According to r2SCAN ΔSCF on r2SCAN+rVV10 geometries, a C atom (in C5H9O2; bonded to 3 H and C; one of 2 alike) of reacted acetylacetone (enol) (turned into C5H9O2 (with H from the slab, on Si)) on (2×1)-reconstructed Si(100) surface with each dimer atom capped by one H (at a coverage of 0.85/nm²) (remark: not checked against measurements; other products may be lower) has a ΔE$_{B}$(C 1s) relative to C bound to 3 H and C (non-H neighbor at 1.50 Å) in the free Hacac molecule of -1.66 eV, an initial-state part of the C 1s shift (relative to C bonded to 3 H and C in gaseous Hacac, 1.50 Å from its heavy neighbour) of -0.16 eV and a final-state (screening) part of the C 1s shift (relative to C bonded to 3 H and C in gaseous Hacac, 1.50 Å from its heavy neighbour) of -1.50 eV. At the transition-state theory on rev-vdW-DF2//r2SCAN+rVV10 level, the reaction O-[C3H9Si]* + HfCl4 → O-HfCl3* + [C3H9Si]Cl at a full inhibitor layer of (dimethylamino)trimethylsilane (bound by SiMe3(NMe2) + H* → SiC3H9* + C2H7N; 3.9 per nm²) on a-Ta$_{2}$O$_{5}$ slab with 4.7 surface OH per nm² (1.27 nm² surface unit cell, gas-phase pressure of 10 Pa) (remark: not checked against measurements; a higher saddle may lie on the way; one patch of a glass that a learned potential made; the slab has a lower form; with estimated vibrations) shows a k$_{B}$ T² d ln k/dT for the reaction from the adsorbed state at 250 °C of 2.41 eV, a log10[k(250 °C)/s⁻¹] for the adsorbed precursor state reacting of -11.1, a log10 of the rate constant of the reverse reaction in s⁻¹ at 250 °C of 1.9 and a log10 of the reaction probability at 250 °C of -24.8. According to ωB97M-V//ωB97X-D3(BJ), the gas-phase dissociation Y(vinyl)Cl2⁻ → YCl2 + C2H3⁻ (remark: not checked against measurements) has a 0 K dissociation energy of 3.88 eV. At the DD-RSH-CAM level, a Hf dopant on a Mg site in magnesium aluminate spinel shows a ZPL position for hole capture by a center of charge +1 of 7.26 eV, a relaxation energy for hole capture in charge state +1 of 1.56 eV, an average phonon energy for hole capture in charge state +1 of 77 meV, a lower bound on the HR factor for hole capture at charge +1 of 20.4, a crossing-point barrier for nonradiative multiphonon hole capture by the center in charge state +1 of 5.20 eV and a photoluminescence peak energy for radiative recombination of a valence-band hole with the defect in charge state +1 of 5.70 eV. According to PBEsol ΔSCF on r2SCAN+rVV10 geometries, an O atom (in OS; bonded to S, and to Cu of the surface) of reacted SOCl2 (split into OS (on Cu) and 2 × Cl (on Cu)) on pristine copper (111) substrate (at a coverage of 1.14/nm²) (remark: other products may be lower) has an O 1s BE (vs. E$_{F}$, one-point calibration to experiment) of 529.68 eV. According to CCSD(T)//ωB97X-D3(BJ), the electron-induced loss of a singly charged oxygen cation from gas-phase TiOCl leaving neutral TiCl and 2 free electrons (remark: not checked against measurements; a large triples correction) has a 0 K thermochemical limit for the reaction of 20.72 eV. According to LDA + Kubo-Greenwood on PBEsol geometries, randomly placed interstitial H atoms in cobalt disilicide (#225) (defect-to-lattice-site ratio 2.9:100, frozen ions, orientationally averaged) (remark: not checked against measurements; the extrapolation to zero broadening is over 20% unsure) has a ρ$_{res}$ of 4.2 μΩ·cm and a concentration-normalised residual resistivity of the defects of 1.4 μΩ cm per % of sites. According to HSE06 on r2SCAN geometries, an O atom (bonded to 2 Ga and 1 Zn; to 2 Ga and 2 Zn without the defect; 3.00 Å from the defect) at an O vacancy holding one H (charge -1; as H on metal; the missing O was bonded to 1 Ga and 3 Zn; nearest metals Zn at 1.5 Å, Zn at 1.6 Å, Zn at 1.8 Å, Zn at 2.0 Å and Zn at 3.3 Å) in amorphous GaZnO_x (Ga/Zn = 1/2) (remark: such values missed their lab check; a learned potential made the glass; metals trap two of the electrons, and in HSE06 such forms are almost never as stable as charge +1) has an oxygen-17 quadrupolar coupling C_Q of 4.90 MHz. According to HISS, Be on C's site in C (Fd-3m) (net spin 3 μB at charge +1 and 2 μB at charge 0) (remark: the spin is unsure; such values missed their lab check) has a vertical photoluminescence energy for electron capture at charge +1 of 5.42 eV and a vertical absorption energy for exciting a valence band electron to the defect at charge +1 of 0.60 eV. At the RPBE-D3//r2SCAN+rVV10 level, the C$_{2}$H$_{4}$/α-Al$_{2}$O$_{3}$(0001) adsorption system, fluorinated surface with 15.3 bridging fluorine atoms/nm² (undissociated, 0.73 molecules/nm²) (remark: not checked against measurements) shows an energy of adsorption, negative when adsorption is favorable of -0.18 eV. According to HSE06 hybrid DFT, an In-site vacancy in bixbyite indium oxide (#206) (charge +1, spin 1, on the In site with 6 O at a mean 2.19 Å, about C1 symmetry, nucleus: O with 3 In at 2.07 to 2.13 Å, 2.98 Å from the atom with the most spin) (remark: a lower, rearranged state exists; the state is in doubt) has an a$_{iso}$(¹⁷O) of -2.96 MHz, a ¹⁷O dipolar hyperfine coupling T (A∥ = a$_{iso}$ + 2T) of -2.69 MHz, a ¹⁷O quadrupolar coupling constant C$_{Q}$ of 5.57 MHz, an electric field gradient asymmetry parameter of 0.29, a site spin magnetisation (Voronoi-cell integration) of 0.034 electrons and a spin-up minus spin-down s occupation in the atom's PAW sphere of 0.001 electrons. At the r2SCAN meta-GGA level, an In atom (bonded to 5 O; to 6 O without the defect; 3.45 Å from the defect) at an O vacancy (charge 0; the missing O was bonded to 1 In, 1 Ga and 1 Zn; nearest metals Zn at 1.5 Å, Ga at 1.7 Å, In at 2.7 Å, Zn at 3.2 Å and Zn at 3.4 Å) in amorphous phase of In-Ga-Zn-O with 5:1:6 cation stoichiometry (remark: such values missed their lab check, which had only other elements; a learned potential made the glass; it may ionize in a larger cell; the sign means little, as η is near 1) shows a ¹¹⁵In C_Q of 205 MHz and a quadrupolar asymmetry parameter η$_{Q}$ of 0.94. According to ωB97M-V/SMD//B3LYP-D4 with no outer waters and a literature proton hydration energy, the acid dissociation [Mg(OH)(H$_{2}$O)$_{5}$]⁺ ⇌ [Mg(OH)$_{2}$(H$_{2}$O)$_{4}$] + H⁺ in water (remark: this method missed its lab check; the method's mean absolute error on like measurements is 4.1 log units) has a pKa (25 °C) of 15.7 and a standard free energy of reaction (ΔG°_r, 25 °C) of 89.5 kJ mol⁻¹. According to r2SCAN+rVV10, calcium-doped tetragonal Hf$_{0.5}$Zr$_{0.5}$O$_{2}$ (space group P42/nmc) with Ca on 6.25% of its cation sites and compensating vacancies on 3.12% of its O sites (no applied stress, one SQS realization with cell contents Hf$_{15}$Zr$_{15}$Ca$_{2}$O$_{62}$) (remark: the tetragonal cell is distorted, and is tetragonal only on average) has an effective coordination number of oxygen of 3.5 and an average first-shell bond length of O of 2.149 angstrom. At the PBEsol on r2SCAN geometries level, Rh_Ta in a-Cu$_{50}$Ta$_{50}$ (averaged over sites) (remark: not checked against measurements; a learned potential made the glass; only 2 sites gave a value) shows a substitution energy relative to bulk Rh and bulk Ta of -0.77 eV. At the ωB97M-V//ωB97X-D3(BJ) level, the gas-phase dissociation Ru(EtCp)Me(CO)2 → RuMe(CO)2 + EtCp (remark: not checked against measurements) shows a bond dissociation energy at 0 K of 4.22 eV. At the RPBE//rev-vdW-DF2 level, the loss of one O atom from adsorbed HCO to the Ir(111) surface, leaving CH* and O* (remark: not checked against measurements) shows a reaction energy E$_{rxn}$, non-interacting separate adsorbates of -0.12 eV. At the r2SCAN+rVV10//rev-vdW-DF2 level, CHCCHO/Co(0001) (remark: the same calculation in rev-vdW-DF2 missed its lab check on binding energies) shows a harmonic Gibbs free energy of adsorption at 10 Pa and 200 °C of -2.30 eV, a harmonic Gibbs free energy of adsorption at 10 Pa and 300 °C of -2.00 eV and a harmonic Gibbs free energy of adsorption at 10 Pa and 400 °C of -1.70 eV. At the HISS level, interstitial-type H defect near the interface of an orthorhombic Hf$_{0.5}$Zr$_{0.5}$O$_{2}$(100) layer on non-crystalline SiO$_{2}$ (4.1 Å into the orthorhombic Hf0.5Zr0.5O2 from interface 2, bonded to 1 O at charge +1, bonded to 1 Hf + 2 Zr at charge -1) (remark: one site in one model; the H stays a proton, with its electrons on the stack's own atoms; its depth differs with its charge; the same calculation in HSE06 missed its lab check) shows an effective correlation energy U for defect charge q = 0 of -3.52 eV. According to ωB97M-V//ωB97X-D3(BJ), the gas-phase electron-impact dissociative ionization e + IrH(CO) → Ir(CO)⁺ + H + 2e (remark: not checked against measurements; unsure, as CCSD(T) disagrees; includes a large, rough spin-orbit shift) has a 0 K thermochemical limit for the reaction of 11.04 eV. At the ωB97X-D3(BJ) level, gaseous Si(NCO)⁺ (singlet, cation of: (isocyanato)silicon) shows a net atomic charge of silicon in the Hirshfeld scheme of 0.86 e and a Hirshfeld charge on the isocyanato ligand of 0.13 e. According to CCSD(T)//ωB97X-D3(BJ), the gas-phase dissociation GaCpMe → GaMe + Cp (remark: not checked against measurements) has a bond dissociation energy at 0 K of 1.24 eV. According to PBEsol + Boltzmann transport with a constant mean free path, SrHg$_{2}$ (#74) (crystal structure from r²SCAN, cell edges a, b, c in order of increasing length) (remark: the same calculation in r2SCAN missed its lab check; a component's sign depends on the scattering that is assumed) has a low-field Hall coefficient R$_{0}$ for H ∥ a at T = 295 K of -1.96 ×10⁻¹⁰ m³/C, a normal Hall coefficient at 295 K (low field along b, negative for n-type conduction) of 7.20 ×10⁻¹⁰ m³/C, an ordinary part of the weak-field Hall coefficient at 295 K for H//c (R$_{H}$ < 0 if electron-like) of -2.38 ×10⁻¹⁰ m³/C and an ordinary ⟨R$_{H}$⟩ (295 K, B → 0, orientation average) of 0.954 ×10⁻¹⁰ m³/C. At the HISS level, an O vacancy with added 2 F near the interface of Al2O3 on Al0.25Ga0.75N(0001) (Al$_{0.25}$Ga$_{0.75}$N(000$\bar{1}$)/a-Al$_{2}$O$_{3}$, N face, interface 2, distance 1.1 Å into a-Al$_{2}$O$_{3}$) (remark: one site in one model; the defect moves or rebonds away from this site; not checked against measurements) shows a binding energy of 2 F relative to free atoms (positive = bound), in charge state 0 before and after of 10.81 eV, a binding energy (positive if bound) relative to 2 free F atoms (Fermi level at mid-gap of Al0.25Ga0.75N) of 10.81 eV and a binding energy (positive if bound) relative to 2 free F atoms (Fermi level at the CBM of Al0.25Ga0.75N) of 10.71 eV.